Simulation summary

Task: estimate the harmonic transition-state theory on RPBE//rev-vdW-DF2 result for the reaction Ru(EtCp)2* → Ru(EtCp)* + (EtCp)* on Ru(0001) precovered with 7.5 NH per nm² (1.59 nm² cell) (remark: a lower path, on which other bonds change too, may exist; the path may rise further; only an estimate, as no saddle converged; may be too fast, as any rise to the separated fragments isn't counted; the reactant is unbound in this method, so this means little).
Answer: base-10 logarithm of the forward reaction rate constant in s⁻¹ at 200 °C -21.2, base-10 logarithm of the forward reaction rate constant in s⁻¹ at 300 °C -15.1 and base-10 logarithm of the forward reaction rate constant in s⁻¹ at 400 °C -10.8

Task: estimate the harmonic transition-state theory on optB88-vdW//rev-vdW-DF2 result for the loss of one H atom from adsorbed CH3CH2C(O)CCCHCHCH to the Mo(321) surface, leaving CH3CH2C(O)CCCHCHC* and H* (remark: the same calculation in rev-vdW-DF2 missed its lab check on barriers).
Answer: base-10 logarithm of the forward reaction rate constant in s⁻¹ at 200 °C 7.0, base-10 logarithm of the forward reaction rate constant in s⁻¹ at 300 °C 8.1, base-10 logarithm of the forward reaction rate constant in s⁻¹ at 400 °C 8.8 and log₁₀(k_−1/s⁻¹), reverse step, per site with θ = 1 for each reacting adsorbate, T = 300 °C 2.4